1. TiN(100) (bare) versus OH-terminated a-SiO₂ at 4.1 per nm², initial uptake of MoCl5 after the inhibitor butylphosphonic acid (100 Pa; a full layer wherever it stays), under 10 Pa of precursor: transition-state theory on r²SCAN+rVV10 (no better than guessing on published processes) (remark: this method missed its lab check on sticking probabilities; first steps on ideal surfaces, not a film's selectivity; one patch of a glass that a learned potential made; the slab has a lower form; this approach missed its lab check on selectivity; uptake on SiO2 is rough; uptake on TiN(100) is rough) log10 of the uptake rate ratio, TiN(100) versus SiO₂, 250 °C -43.5, log10 of the uptake rate ratio, TiN(100) versus SiO₂, 400 °C -34.2, log10 of the uptake rate ratio, TiN(100) versus SiO₂, 550 °C -28.3